Calculated properties

| compound | space group | system | theory | result |
|---|---|---|---|---|
| monoclinic ScY2O3Br3 | C2/m, No. 12 | - | r2SCAN | V/N 21 Å³ per atom |
| PbAs2O6 | P-31m | (0001) surface | HSE06, with the vacuum from r2SCAN+rVV10 | ionisation energy calculated with HSE06 5.72 eV; electron affinity (EA) from the HSE06 hybrid functional 1.87 eV |
| Si grown at 1200 °C and doped with Ga to 10^20.22 cm⁻³ | - | - | VASP (PBEsol with hybrid band edges) | log₁₀ of the hole density in cm⁻³ 20.22; log10 of the solid solubility limit in atoms/cm³ 20.04; supersaturation (μ − μ_sat) 0.107 eV |
| Al27Ga21N48 containing selenium as an impurity | - | - | HSE (32% exact exchange) | excess energy over the unstrained binary constituents 11 meV per cation |